Relaxed structures from a DFT study of interstitial H in amorphous In-Mg-Zn oxide (In:Mg:Zn = 3:1:2)

They can include metastable forms and reference structures, such as a clean host or a free molecule. Learned potentials proposed many of the starting structures, and made any amorphous part.

A periodic cell (HIn36Mg12O90Zn24, charge +1), relaxed in r2SCAN:
163
Lattice="12.7287 0 0 0 12.7287 0 0 0 12.7287" pbc="T T T"
O 11.35 2.653 0.254
O 1.134 10.572 0.341
O 7.16 11.05 0.308
O 2.989 6.326 0.515
In 5.248 7.183 0.622
In 1.953 8.366 0.709
O 10.544 9.303 0.705
Zn 8.494 9.536 0.747
O 10.082 6.564 0.761
O 7.777 3.818 0.948
Zn 11.982 5.794 0.893
O 4.157 9.072 0.896
In 2.469 12.149 0.933
In 8.094 5.928 1.045
Mg 9.445 12.416 0.975
O 11.486 12.417 1.024
O 0.888 4.012 1.15
O 0.034 7.567 1.104
Zn 12.002 10.478 1.104
O 7.284 7.985 1.293
Zn 2.037 2.299 1.634
O 5.149 1.69 1.716
O 9.082 1.413 1.822
In 4.929 3.904 1.819
Zn 11.986 3.201 2.021
Mg 2.17 5.293 2.083
Mg 11.024 7.976 2.204
O 8.929 10.996 2.188
O 5.24 5.935 2.272
Zn 7.032 11.4 2.276
O 1.538 0.532 2.483
In 7.303 2.307 2.55
O 3.038 3.579 2.641
O 11.327 4.941 2.61
O 2.288 8.698 2.757
In 4.096 9.605 2.921
O 3.564 11.614 2.926
In 12.312 12.72 2.986
O 11.898 10.674 3.133
Zn 4.897 0.433 3.199
O 7.909 5.933 3.181
O 6.124 9.892 3.229
O 6.871 0.307 3.369
In 7.481 8.033 3.365
O 11.876 2.008 3.489
Zn 9.572 5.002 3.461
Mg 9.962 1.696 3.563
O 5.925 3.435 3.616
O 9.519 8.396 3.579
O 1.517 6.004 3.765
O 8.863 3.217 3.891
In 9.939 10.52 3.933
O 11.949 7.544 4.041
Mg 5.993 5.399 4.15
Zn 12.286 5.566 4.158
In 1.175 8.127 4.345
Zn 3.72 2.89 4.395
In 2.275 12.137 4.577
O 9.952 0.039 4.654
O 3.832 0.931 4.777
O 0.343 0.015 5.046
O 6.159 7.72 4.963
O 4.164 4.731 5.117
O 8.12 10.498 5.084
Mg 0.228 2.037 5.212
H 4.218 8.418 5.3
O 3.981 9.364 5.255
O 1.218 10.088 5.282
In 7.829 12.724 5.264
O 10.118 5.389 5.376
In 10.384 7.576 5.429
In 6.081 9.979 5.399
O 1.949 2.884 5.481
In 2.146 5.027 5.519
Zn 12.263 11.025 5.824
O 5.966 12.015 5.847
In 8.497 3.881 5.855
O 10.735 9.782 5.886
O 6.851 5.064 6.014
O 0.054 5.177 6.016
O 8.389 1.825 6.319
O 1.921 7.463 6.356
O 11.677 2.409 6.631
In 10.287 0.871 6.716
Zn 5.16 4.233 6.714
In 4.483 0.37 6.757
O 8.715 7.728 6.753
O 2.697 11.835 6.806
In 6.652 7.131 6.928
Zn 11.271 4.307 6.951
In 2.393 9.585 6.973
In 8.836 9.908 7.006
Zn 0.305 6.638 7.262
O 8.791 12.025 7.325
Mg 2.569 2.738 7.358
O 6.622 9.387 7.402
O 4.563 2.416 7.451
O 11.267 7.362 7.474
O 11.77 12.13 7.541
O 2.467 4.67 7.68
O 5.048 6 7.661
O 9.307 4.395 7.843
In 3.151 6.65 8.182
In 1.073 12.27 8.226
Zn 7.159 12.396 8.347
O 1.403 1.605 8.422
In 9.323 6.481 8.384
O 3.713 8.728 8.36
O 0.817 10.04 8.446
O 5.222 12.111 8.472
Zn 5.269 10.09 8.58
In 11.749 8.987 8.664
Mg 12.161 2.199 8.758
O 10.268 1.407 8.879
O 11.99 4.171 8.925
O 9.88 9.861 8.883
O 1.159 6.666 9.04
Zn 1.105 4.653 9.109
O 7.336 6.841 9.073
O 7.236 1.362 9.225
In 8.59 2.897 9.192
In 10.244 12.039 9.246
Mg 5.479 2.229 9.264
Mg 5.804 5.642 9.454
O 6.45 3.873 9.764
O 8.158 11.669 9.987
O 4.039 6.343 10.172
O 10.236 6.663 10.178
O 1.969 12.076 10.159
Zn 3.981 12.146 10.167
O 4.1 1.375 10.377
Zn 10.883 4.867 10.429
Zn 8.537 9.946 10.392
O 4.592 10.333 10.377
Mg 2.067 1.517 10.522
Mg 3.877 8.426 10.453
O 11.813 11.66 10.619
O 0.052 1.837 10.716
O 1.994 3.8 10.674
O 12.149 8.724 10.704
Zn 0.661 7.15 10.85
O 9.399 3.701 10.935
In 0.885 10.381 10.882
Zn 7.227 7.391 10.969
Zn 7.676 0.454 11.075
O 2.063 8.534 11.308
O 5.566 8.252 11.55
In 3.326 5.06 11.612
O 8.588 8.614 11.593
O 12.4 5.559 11.657
Zn 6.646 3.854 11.752
O 9.511 0.584 11.896
In 11.634 0.62 11.895
In 0.293 3.529 11.924
In 10.57 7.868 11.874
O 6.821 1.811 12.057
O 6.726 5.866 12.129
In 5.4 10.279 12.316
In 4.71 1.438 12.413
O 4.677 3.729 12.46
O 4.249 12.042 12.596
O 2.373 1.389 12.674
In 9.211 2.575 12.709

A periodic cell (HIn36Mg12O90Zn24, charge +1), relaxed in HSE06:
163
Lattice="12.7287 0 0 0 12.7287 0 0 0 12.7287" pbc="T T T"
O 11.362 2.666 0.252
O 1.129 10.578 0.337
O 7.118 11.005 0.32
O 2.978 6.315 0.511
In 5.253 7.177 0.643
O 10.075 6.565 0.742
In 1.955 8.351 0.721
O 10.54 9.292 0.699
Zn 8.481 9.539 0.736
O 7.814 3.813 0.943
Zn 11.976 5.805 0.882
O 4.153 9.054 0.917
In 2.459 12.148 0.924
In 8.096 5.924 1.047
O 11.507 12.432 1.01
Mg 9.481 12.456 1.012
O 0.041 7.566 1.119
Zn 11.987 10.485 1.107
O 0.893 3.996 1.155
O 7.284 7.974 1.305
Zn 2.041 2.293 1.618
O 5.134 1.686 1.711
O 9.104 1.442 1.845
In 4.919 3.887 1.825
Zn 11.979 3.213 2.027
Mg 2.174 5.282 2.086
Mg 11.02 7.973 2.2
O 8.936 11.014 2.174
O 5.23 5.917 2.268
Zn 7.034 11.393 2.277
O 1.539 0.529 2.455
In 7.323 2.313 2.547
O 3.037 3.569 2.64
O 11.327 4.954 2.611
O 2.297 8.689 2.765
In 4.091 9.616 2.928
O 3.549 11.61 2.945
In 12.331 0.004 2.972
O 11.874 10.71 3.132
Zn 4.897 0.442 3.208
O 7.915 5.934 3.168
O 6.114 9.888 3.236
O 6.877 0.316 3.363
In 7.483 8.022 3.366
O 11.88 2 3.488
Zn 9.576 5.003 3.483
Mg 9.968 1.705 3.593
O 5.952 3.434 3.586
O 9.515 8.399 3.584
O 1.529 5.997 3.772
O 8.871 3.222 3.914
In 9.925 10.525 3.922
Mg 6.005 5.371 4.133
O 11.956 7.562 4.053
Zn 12.296 5.588 4.152
In 1.188 8.119 4.346
Zn 3.668 2.871 4.399
In 2.285 12.122 4.595
O 9.938 0.048 4.671
O 3.823 0.92 4.793
O 0.364 0.008 5.023
O 6.182 7.737 4.967
O 4.152 4.695 5.113
O 8.119 10.514 5.078
Mg 0.221 2.017 5.218
In 7.825 0.006 5.258
H 4.237 8.428 5.3
O 3.996 9.368 5.259
O 1.227 10.08 5.28
O 10.111 5.405 5.391
In 10.388 7.588 5.434
In 6.09 9.991 5.394
O 1.925 2.882 5.495
In 2.142 5.014 5.521
Zn 12.262 11.023 5.804
O 5.97 12.026 5.84
In 8.492 3.883 5.865
O 10.72 9.791 5.862
O 6.849 5.062 6.008
O 0.059 5.185 6.011
O 8.386 1.829 6.313
O 1.923 7.469 6.353
O 11.663 2.402 6.619
In 10.273 0.878 6.716
Zn 5.15 4.238 6.711
In 4.489 0.362 6.766
O 8.723 7.734 6.764
O 2.697 11.83 6.814
Zn 11.281 4.303 6.945
In 6.659 7.136 6.916
In 2.378 9.579 6.974
In 8.841 9.916 6.986
Zn 0.311 6.642 7.26
O 8.794 12.024 7.322
Mg 2.566 2.733 7.364
O 6.627 9.391 7.388
O 4.555 2.399 7.459
O 11.277 7.38 7.471
O 11.783 12.144 7.528
O 5.046 6.019 7.645
O 2.472 4.672 7.672
O 9.293 4.401 7.849
In 3.153 6.65 8.18
In 1.073 12.265 8.226
O 1.399 1.596 8.426
In 9.311 6.484 8.384
O 3.691 8.727 8.361
O 0.797 10.036 8.431
Zn 7.176 12.405 8.367
O 5.234 12.1 8.468
Zn 5.256 10.079 8.569
In 11.747 8.982 8.673
Mg 12.162 2.195 8.759
O 10.271 1.403 8.874
O 12.001 4.164 8.913
O 9.893 9.872 8.855
O 1.168 6.659 9.039
Zn 1.118 4.649 9.118
O 7.33 6.84 9.068
O 7.244 1.383 9.225
In 8.597 2.902 9.194
In 10.265 12.037 9.215
Mg 5.476 2.226 9.279
Mg 5.798 5.642 9.43
O 6.432 3.88 9.763
O 8.209 11.695 9.995
O 1.958 12.051 10.149
O 4.035 6.333 10.161
O 10.243 6.67 10.161
Zn 3.976 12.127 10.162
O 4.097 1.357 10.378
Zn 10.889 4.871 10.414
Zn 8.568 9.956 10.366
O 4.601 10.316 10.382
Mg 2.068 1.503 10.526
Mg 3.863 8.419 10.461
O 11.802 11.668 10.616
O 0.056 1.841 10.729
O 1.999 3.816 10.692
O 12.135 8.726 10.707
Zn 0.652 7.154 10.843
O 9.412 3.688 10.925
In 0.871 10.381 10.896
Zn 7.205 7.386 10.979
Zn 7.701 0.481 11.078
O 2.05 8.539 11.324
In 3.345 5.061 11.614
O 5.537 8.23 11.571
O 8.577 8.62 11.569
O 12.402 5.542 11.653
Zn 6.633 3.847 11.754
O 9.512 0.619 11.936
In 11.624 0.626 11.883
In 0.31 3.528 11.934
In 10.543 7.871 11.865
O 6.784 1.808 12.044
O 6.733 5.863 12.152
In 5.369 10.258 12.327
In 4.7 1.425 12.414
O 4.669 3.731 12.474
O 4.234 12.026 12.606
O 2.382 1.377 12.661
In 9.245 2.602 12.721

A periodic cell (HIn36Mg12O90Zn24, charge +1), relaxed in r2SCAN:
163
Lattice="12.7287 0 0 0 12.7287 0 0 0 12.7287" pbc="T T T"
In 9.126 2.567 0.006
O 11.297 2.667 0.248
O 1.131 10.57 0.33
O 7.153 11.058 0.319
O 3.027 6.321 0.552
In 5.247 7.213 0.639
In 1.96 8.384 0.739
O 10.551 9.299 0.705
O 10.057 6.575 0.787
Zn 8.494 9.544 0.753
In 2.46 12.201 0.836
Zn 11.948 5.8 0.91
O 4.159 9.088 0.939
O 7.698 3.824 1.042
Mg 9.423 12.423 0.973
O 11.455 12.423 1.016
O 0.875 4.024 1.118
In 8.056 5.947 1.085
Zn 11.991 10.498 1.091
O 0.059 7.542 1.154
O 7.278 8.007 1.328
Zn 2.028 2.366 1.543
O 5.196 1.718 1.707
O 9.014 1.405 1.84
In 4.93 3.925 1.791
Zn 11.995 3.163 2.008
Mg 2.117 5.304 2.075
O 5.372 5.904 2.233
Mg 11.033 7.997 2.216
O 8.93 11.002 2.192
O 1.467 0.65 2.258
Zn 7.039 11.409 2.284
In 7.23 2.299 2.627
O 3.045 3.605 2.646
O 11.318 4.898 2.604
O 3.481 11.637 2.747
O 2.318 8.633 2.802
In 4.085 9.631 2.995
In 12.389 12.711 2.967
Zn 4.843 0.339 3.083
O 11.911 10.674 3.121
O 7.93 5.987 3.232
O 6.123 9.942 3.245
O 6.813 0.293 3.422
Zn 9.566 5.001 3.427
In 7.473 8.124 3.409
Mg 9.975 1.723 3.537
O 11.903 2.001 3.514
O 9.525 8.426 3.584
O 5.717 3.404 3.751
O 1.459 5.943 3.778
O 8.801 3.224 3.874
In 9.952 10.545 3.936
Mg 6.131 5.402 4.086
O 11.94 7.521 4.053
Zn 12.209 5.533 4.2
Zn 3.75 2.664 4.25
In 1.171 8.075 4.365
O 9.992 0.058 4.633
In 2.425 11.812 4.695
O 3.875 0.752 4.776
O 6.122 7.814 4.99
O 0.513 12.683 4.971
O 4.212 5.293 5.141
O 8.09 10.517 5.074
Mg 0.364 1.966 5.181
O 3.887 10.08 5.181
In 7.906 0.034 5.253
O 10.148 5.393 5.335
O 2.129 2.889 5.433
In 10.38 7.604 5.431
O 1.156 9.992 5.361
In 5.989 10.078 5.437
In 2.099 5.005 5.517
H 4.314 6.202 5.465
Zn 12.282 11.044 5.831
In 8.556 3.922 5.862
O 10.729 9.806 5.883
O 6.875 5.077 5.982
O 0.045 5.171 6.064
O 6.197 12.118 6.18
O 8.502 1.872 6.313
O 1.974 7.415 6.352
O 11.818 2.391 6.624
In 10.376 0.894 6.7
Zn 5.244 4.243 6.697
O 8.709 7.744 6.742
In 4.479 0.346 6.792
In 6.634 7.221 6.941
O 2.67 11.857 6.936
Zn 11.312 4.265 7.012
In 2.491 9.587 6.954
In 8.824 9.939 6.989
Zn 0.312 6.679 7.267
O 8.905 12.053 7.325
O 4.613 2.471 7.369
Mg 2.624 2.735 7.378
O 6.613 9.439 7.421
O 11.274 7.393 7.482
O 11.828 12.135 7.522
O 2.484 4.662 7.648
O 5.063 6.003 7.644
O 9.359 4.425 7.846
In 3.158 6.646 8.191
Zn 7.126 12.402 8.216
In 1.086 12.268 8.307
O 1.446 1.629 8.448
In 9.325 6.523 8.382
O 3.758 8.705 8.357
O 0.867 10.025 8.499
In 11.759 9.048 8.648
Zn 5.278 10.129 8.635
O 5.152 12.14 8.558
Mg 12.21 2.185 8.785
O 10.312 1.43 8.871
O 9.864 9.852 8.873
O 11.994 4.15 8.976
O 1.17 6.652 9.042
O 7.256 1.362 9.14
Zn 1.11 4.654 9.092
O 7.329 6.885 9.06
Mg 5.511 2.243 9.216
In 8.619 2.891 9.165
In 10.213 12.048 9.208
Mg 5.819 5.662 9.443
O 6.476 3.891 9.704
O 8.103 11.671 9.918
O 4.051 6.338 10.168
O 10.172 6.643 10.207
O 1.956 12.099 10.247
Zn 3.966 12.166 10.226
O 4.121 1.439 10.327
Zn 10.832 4.86 10.45
Zn 8.516 9.972 10.382
O 4.551 10.314 10.409
Mg 2.098 1.571 10.533
Mg 3.874 8.418 10.465
O 11.793 11.672 10.575
O 0.066 1.827 10.743
O 1.969 3.841 10.68
O 12.13 8.713 10.696
Zn 0.643 7.147 10.848
In 0.878 10.361 10.884
Zn 7.67 0.474 10.994
O 9.346 3.691 10.952
Zn 7.237 7.41 10.972
O 2.057 8.501 11.331
In 3.315 5.078 11.62
O 5.565 8.252 11.567
O 8.582 8.649 11.596
Zn 6.664 3.898 11.698
O 12.352 5.584 11.666
O 9.474 0.582 11.889
In 11.595 0.62 11.882
In 0.236 3.554 11.898
In 10.55 7.866 11.875
O 6.858 1.863 11.995
O 6.768 5.874 12.113
In 5.387 10.29 12.336
In 4.741 1.493 12.366
O 4.702 3.765 12.436
O 4.274 12.094 12.518
O 2.49 1.478 12.604

A periodic cell (HIn36Mg12O90Zn24, charge +1), relaxed in HSE06:
163
Lattice="12.7287 0 0 0 12.7287 0 0 0 12.7287" pbc="T T T"
In 9.151 2.591 0.017
O 11.303 2.684 0.243
O 1.128 10.577 0.324
O 7.111 11.011 0.333
O 3.017 6.31 0.548
In 5.245 7.208 0.664
In 1.958 8.374 0.75
O 10.546 9.291 0.699
Zn 8.48 9.546 0.74
O 10.049 6.577 0.766
In 2.46 12.194 0.838
Zn 11.941 5.81 0.901
O 7.736 3.821 1.043
O 4.153 9.072 0.961
O 11.476 12.44 1.005
Mg 9.459 12.463 1.01
O 0.879 4.008 1.127
In 8.058 5.944 1.082
Zn 11.978 10.507 1.093
O 0.062 7.544 1.165
O 7.275 7.993 1.336
Zn 2.035 2.359 1.53
O 5.199 1.715 1.7
In 4.923 3.91 1.794
O 9.033 1.433 1.86
Zn 11.983 3.173 2.013
Mg 2.121 5.292 2.079
O 1.466 0.644 2.235
O 5.356 5.885 2.234
Mg 11.027 7.997 2.211
O 8.938 11.019 2.178
Zn 7.043 11.395 2.289
In 7.243 2.303 2.621
O 3.049 3.595 2.645
O 11.315 4.91 2.604
O 2.321 8.634 2.809
O 3.476 11.641 2.76
In 4.076 9.644 3.002
In 12.403 12.722 2.958
Zn 4.852 0.349 3.096
O 11.886 10.71 3.12
O 7.926 5.982 3.215
O 6.112 9.931 3.252
O 6.826 0.3 3.417
Zn 9.564 4.998 3.443
In 7.471 8.108 3.406
O 11.902 1.992 3.512
Mg 9.974 1.73 3.566
O 9.516 8.427 3.587
O 5.732 3.394 3.728
O 1.469 5.939 3.783
O 8.799 3.227 3.893
In 9.936 10.549 3.924
Mg 6.143 5.37 4.073
O 11.944 7.538 4.063
Zn 12.213 5.554 4.195
Zn 3.727 2.657 4.253
In 1.179 8.07 4.364
O 9.978 0.066 4.649
In 2.441 11.81 4.71
O 3.876 0.753 4.791
O 6.147 7.825 4.995
O 0.538 12.679 4.951
O 4.202 5.263 5.147
O 8.088 10.533 5.069
Mg 0.36 1.95 5.186
O 3.894 10.085 5.186
In 7.901 0.042 5.253
O 10.136 5.409 5.343
O 2.113 2.89 5.441
In 10.38 7.614 5.432
O 1.166 9.988 5.358
In 5.996 10.081 5.431
In 2.088 4.997 5.52
H 4.316 6.168 5.464
Zn 12.283 11.042 5.811
In 8.553 3.925 5.87
O 10.714 9.814 5.855
O 6.872 5.067 5.979
O 0.044 5.176 6.058
O 6.194 12.123 6.165
O 8.507 1.877 6.309
O 1.971 7.422 6.349
O 11.809 2.384 6.613
In 10.368 0.899 6.699
Zn 5.237 4.247 6.707
In 4.489 0.342 6.802
O 8.718 7.749 6.755
In 6.642 7.229 6.933
O 2.676 11.855 6.943
Zn 11.324 4.258 7.014
In 2.476 9.586 6.952
In 8.831 9.948 6.968
Zn 0.315 6.678 7.266
O 8.907 12.052 7.322
O 4.605 2.458 7.377
Mg 2.619 2.732 7.381
O 6.617 9.441 7.409
O 11.281 7.409 7.476
O 11.84 12.148 7.509
O 2.487 4.665 7.641
O 5.061 6.029 7.627
O 9.352 4.43 7.849
In 3.156 6.65 8.184
Zn 7.144 12.413 8.235
In 1.088 12.265 8.301
In 9.315 6.525 8.383
O 3.731 8.709 8.354
O 1.443 1.622 8.451
O 0.845 10.023 8.49
Zn 5.262 10.12 8.621
O 5.169 12.131 8.554
In 11.758 9.034 8.662
Mg 12.214 2.181 8.79
O 9.88 9.862 8.843
O 10.318 1.426 8.865
O 12.006 4.142 8.97
O 1.176 6.647 9.041
O 7.266 1.385 9.14
Zn 1.124 4.651 9.107
O 7.324 6.884 9.057
Mg 5.51 2.241 9.232
In 8.632 2.894 9.163
In 10.236 12.046 9.18
Mg 5.809 5.667 9.42
O 6.451 3.902 9.699
O 8.159 11.697 9.928
O 4.042 6.33 10.154
O 10.192 6.656 10.185
O 1.948 12.077 10.23
Zn 3.965 12.148 10.226
O 4.121 1.422 10.33
Zn 10.838 4.864 10.439
Zn 8.547 9.977 10.352
O 4.564 10.296 10.412
Mg 2.101 1.559 10.537
Mg 3.859 8.412 10.473
O 11.781 11.682 10.575
O 1.977 3.853 10.701
O 12.119 8.718 10.703
O 0.071 1.831 10.758
Zn 0.635 7.151 10.843
O 9.354 3.681 10.941
In 0.867 10.364 10.892
Zn 7.698 0.498 10.998
Zn 7.212 7.405 10.984
O 2.045 8.507 11.347
In 3.335 5.08 11.621
O 5.532 8.226 11.591
O 8.571 8.653 11.572
Zn 6.65 3.894 11.692
O 12.356 5.565 11.665
O 9.476 0.615 11.928
In 11.586 0.627 11.872
In 0.254 3.552 11.911
In 10.525 7.871 11.868
O 6.83 1.865 11.983
O 6.773 5.868 12.131
In 5.356 10.268 12.346
In 4.736 1.481 12.367
O 4.694 3.764 12.448
O 4.26 12.079 12.52
O 2.502 1.463 12.598

A periodic cell (HIn36Mg12O90Zn24, charge +1), relaxed in r2SCAN:
163
Lattice="12.7287 0 0 0 12.7287 0 0 0 12.7287" pbc="T T T"
O 11.327 2.627 0.243
O 1.155 10.532 0.346
O 7.175 11.055 0.304
O 3.085 6.294 0.588
In 5.292 7.27 0.583
In 1.998 8.369 0.749
O 10.577 9.271 0.694
O 10.111 6.584 0.762
Zn 8.502 9.525 0.753
O 7.83 3.837 0.897
Zn 11.966 5.782 0.905
O 4.187 9.105 0.92
In 2.469 12.184 0.854
Mg 9.423 12.376 0.934
In 8.15 5.946 1.037
O 11.458 12.383 1.006
O 0.828 4.011 1.107
Zn 12.008 10.472 1.083
O 0.131 7.491 1.215
O 7.27 7.981 1.321
Zn 1.984 2.333 1.548
O 5.159 1.697 1.711
O 9.063 1.372 1.791
In 4.848 3.868 1.851
Zn 11.954 3.158 2.02
Mg 2.007 5.284 2.054
Mg 11.078 7.991 2.227
O 8.931 10.97 2.181
O 1.452 0.612 2.264
Zn 7.039 11.407 2.277
In 7.308 2.295 2.493
O 5.096 6.124 2.479
O 2.971 3.589 2.643
O 11.308 4.906 2.612
H 4.235 6.44 2.797
O 2.453 8.476 2.819
O 3.485 11.652 2.779
In 4.103 9.66 2.995
In 12.377 12.671 2.964
Zn 4.841 0.411 3.142
O 11.901 10.63 3.111
O 7.857 5.955 3.161
O 6.142 9.924 3.237
O 6.83 0.308 3.385
Zn 9.531 4.998 3.427
In 7.478 8.095 3.407
Mg 9.975 1.666 3.525
O 11.888 1.959 3.493
O 6.018 3.556 3.487
O 9.531 8.392 3.572
O 1.481 5.922 3.797
O 8.87 3.192 3.862
In 9.94 10.519 3.937
O 11.959 7.516 4.065
Mg 6.079 5.394 4.228
Zn 12.216 5.518 4.217
Zn 3.578 2.799 4.41
In 1.201 8.047 4.36
O 9.973 0.019 4.636
In 2.42 11.851 4.703
O 3.847 0.846 4.787
O 6.138 7.771 4.977
O 0.476 12.648 4.973
O 4.164 4.632 5.08
O 8.086 10.497 5.077
In 7.876 0.023 5.232
Mg 0.269 1.928 5.2
O 3.894 10.084 5.18
O 10.129 5.403 5.316
O 1.169 9.977 5.331
In 10.386 7.59 5.435
In 5.99 10.049 5.437
O 1.929 2.855 5.524
In 2.148 5.004 5.554
In 8.559 3.883 5.841
Zn 12.281 11.009 5.825
O 10.72 9.784 5.887
O 6.886 5.039 6.04
O 0.049 5.176 6.076
O 6.159 12.103 6.136
O 8.464 1.839 6.32
O 1.971 7.409 6.359
O 11.743 2.363 6.639
In 10.334 0.845 6.715
Zn 5.168 4.202 6.694
O 8.698 7.726 6.741
In 4.471 0.354 6.796
In 6.614 7.18 6.933
In 2.502 9.578 6.93
O 2.663 11.857 6.928
Zn 11.326 4.253 7.009
In 8.81 9.915 6.997
Zn 0.309 6.674 7.276
O 8.875 12.024 7.343
O 4.571 2.411 7.446
Mg 2.576 2.711 7.395
O 6.605 9.409 7.421
O 11.267 7.387 7.493
O 11.806 12.092 7.529
O 5.05 5.971 7.633
O 2.493 4.642 7.696
O 9.371 4.398 7.83
In 3.165 6.639 8.169
Zn 7.117 12.402 8.223
O 3.76 8.698 8.347
In 1.068 12.246 8.306
In 9.32 6.495 8.363
O 1.419 1.596 8.474
O 0.878 10.009 8.486
O 5.162 12.126 8.55
In 11.757 9.06 8.632
Zn 5.271 10.122 8.625
Mg 12.191 2.163 8.783
O 10.299 1.392 8.881
O 9.852 9.834 8.889
O 12.014 4.132 8.977
O 1.181 6.648 9.04
In 8.628 2.866 9.148
Zn 1.125 4.647 9.108
O 7.324 6.831 9.065
O 7.25 1.355 9.165
Mg 5.5 2.233 9.248
In 10.193 12.024 9.242
Mg 5.8 5.619 9.419
O 6.456 3.873 9.797
O 8.073 11.642 9.933
O 4.061 6.335 10.174
O 10.142 6.627 10.203
O 1.95 12.081 10.249
Zn 3.956 12.169 10.205
O 4.114 1.425 10.358
Zn 10.854 4.864 10.418
Mg 3.877 8.416 10.44
Zn 8.489 9.941 10.387
O 4.518 10.322 10.395
Mg 2.087 1.55 10.539
O 11.808 11.632 10.573
O 0.061 1.812 10.738
O 1.984 3.832 10.707
O 12.149 8.697 10.679
Zn 0.661 7.133 10.838
O 9.389 3.675 10.906
Zn 7.236 7.381 10.945
In 0.9 10.335 10.884
Zn 7.649 0.442 11.015
O 2.074 8.475 11.342
O 5.597 8.294 11.505
In 3.341 5.071 11.626
O 8.578 8.618 11.606
O 12.361 5.584 11.657
O 9.503 0.536 11.843
Zn 6.684 3.871 11.766
In 10.562 7.869 11.84
In 11.634 0.575 11.88
In 0.229 3.542 11.882
O 6.85 1.804 12.049
O 6.69 5.91 12.206
In 5.402 10.317 12.298
In 4.729 1.471 12.387
O 4.72 3.784 12.512
O 4.269 12.082 12.532
O 2.467 1.458 12.611
In 9.205 2.529 12.665

A periodic cell (HIn36Mg12O90Zn24, charge +1), relaxed in HSE06:
163
Lattice="12.7287 0 0 0 12.7287 0 0 0 12.7287" pbc="T T T"
O 11.348 2.643 0.243
O 1.148 10.539 0.337
O 7.127 11.009 0.314
O 3.078 6.289 0.582
In 5.289 7.266 0.605
O 10.098 6.577 0.739
O 10.566 9.263 0.69
Zn 8.487 9.533 0.736
In 1.99 8.363 0.755
O 7.859 3.835 0.889
Zn 11.963 5.788 0.894
O 4.177 9.087 0.941
In 2.462 12.176 0.858
In 8.146 5.944 1.042
Mg 9.467 12.425 0.979
O 11.482 12.4 0.993
O 0.838 4.001 1.116
Zn 11.992 10.479 1.083
O 0.122 7.498 1.207
O 7.266 7.973 1.33
Zn 1.993 2.326 1.535
O 5.146 1.688 1.711
O 9.091 1.412 1.818
In 4.839 3.841 1.857
Zn 11.953 3.167 2.03
Mg 2.02 5.271 2.056
O 1.448 0.609 2.241
Mg 11.07 7.989 2.221
O 8.935 10.994 2.166
Zn 7.037 11.396 2.277
In 7.325 2.297 2.489
O 5.09 6.108 2.479
O 2.973 3.576 2.646
O 11.312 4.917 2.612
H 4.242 6.417 2.82
O 2.426 8.514 2.819
O 3.473 11.652 2.795
In 4.09 9.669 3.001
In 12.391 12.682 2.958
O 11.874 10.667 3.11
Zn 4.844 0.413 3.159
O 7.869 5.959 3.151
O 6.126 9.915 3.242
O 6.841 0.316 3.376
In 7.479 8.089 3.403
O 11.89 1.95 3.497
O 6.045 3.559 3.453
Zn 9.54 4.998 3.453
Mg 9.978 1.68 3.564
O 9.524 8.395 3.574
O 1.505 5.929 3.796
O 8.872 3.201 3.888
In 9.923 10.525 3.923
O 11.964 7.531 4.069
Mg 6.105 5.372 4.211
Zn 12.234 5.542 4.203
Zn 3.541 2.778 4.419
In 1.207 8.047 4.363
O 9.954 0.027 4.653
In 2.434 11.839 4.724
O 3.841 0.836 4.805
O 6.164 7.779 4.978
O 0.499 12.641 4.957
O 4.154 4.6 5.078
O 8.081 10.508 5.069
In 7.864 0.025 5.231
Mg 0.264 1.907 5.21
O 3.894 10.074 5.185
O 10.122 5.415 5.338
O 1.172 9.972 5.337
In 10.388 7.599 5.435
In 5.99 10.05 5.429
O 1.908 2.853 5.538
In 2.147 4.992 5.55
Zn 12.277 11.007 5.809
In 8.552 3.882 5.856
O 10.702 9.792 5.857
O 6.883 5.034 6.034
O 0.059 5.18 6.058
O 6.14 12.102 6.097
O 8.457 1.838 6.315
O 1.974 7.415 6.354
O 11.724 2.357 6.623
In 10.318 0.852 6.712
Zn 5.157 4.208 6.693
In 4.483 0.35 6.808
O 8.706 7.727 6.754
In 6.623 7.183 6.922
In 2.485 9.573 6.934
O 2.672 11.849 6.941
Zn 11.337 4.252 6.994
In 8.814 9.919 6.972
Zn 0.317 6.669 7.267
O 8.87 12.02 7.338
Mg 2.573 2.708 7.399
O 6.609 9.407 7.405
O 4.564 2.397 7.457
O 11.278 7.397 7.478
O 11.814 12.111 7.515
O 5.05 5.993 7.619
O 2.497 4.647 7.684
O 9.356 4.398 7.837
In 3.164 6.641 8.163
O 3.735 8.701 8.348
In 1.069 12.24 8.297
Zn 7.146 12.414 8.262
In 9.308 6.492 8.363
O 1.414 1.586 8.472
O 0.849 10.006 8.48
O 5.193 12.116 8.542
Zn 5.259 10.11 8.609
In 11.757 9.027 8.653
Mg 12.194 2.162 8.78
O 10.305 1.386 8.875
O 9.871 9.84 8.854
O 12.026 4.128 8.954
O 1.185 6.646 9.036
Zn 1.138 4.647 9.117
O 7.321 6.829 9.067
O 7.262 1.383 9.177
In 8.652 2.864 9.155
In 10.227 12.015 9.204
Mg 5.499 2.234 9.268
Mg 5.79 5.623 9.4
O 6.423 3.885 9.81
O 8.149 11.672 9.952
O 4.051 6.329 10.162
O 10.183 6.648 10.169
O 1.941 12.059 10.228
Zn 3.956 12.151 10.196
O 4.111 1.403 10.359
Zn 10.872 4.872 10.399
Mg 3.861 8.413 10.445
Zn 8.53 9.945 10.356
O 4.533 10.31 10.394
Mg 2.086 1.531 10.537
O 11.795 11.642 10.576
O 0.064 1.818 10.747
O 1.994 3.848 10.721
O 12.137 8.702 10.693
Zn 0.655 7.137 10.833
O 9.411 3.67 10.896
In 0.888 10.338 10.889
Zn 7.681 0.467 11.032
Zn 7.206 7.377 10.96
O 2.062 8.484 11.353
O 5.561 8.273 11.526
In 3.363 5.074 11.627
O 8.569 8.619 11.579
O 12.371 5.561 11.652
Zn 6.663 3.859 11.775
In 10.539 7.869 11.838
O 9.506 0.585 11.895
In 11.625 0.584 11.868
In 0.257 3.538 11.894
O 6.807 1.797 12.046
O 6.681 5.91 12.237
In 5.366 10.295 12.309
In 4.716 1.45 12.39
O 4.704 3.783 12.53
O 4.247 12.063 12.54
O 2.471 1.443 12.602
In 9.248 2.568 12.681
